{"compound": "(010)-oriented ordered In0.5Ga0.5As surface", "space_group": "Pmc21, orthorhombic", "system": "14.4 Å film", "method": "r2SCAN+D3(BJ)", "surface energy [J m⁻²]": 0.7}
{"compound": "HfPdSi", "space_group": "Pnma, orthorhombic", "system": "Bi_Si center, 1 in 8", "method": "PET-OMAD-S (machine-learned potential)", "substitutional energy [eV]": 2.5}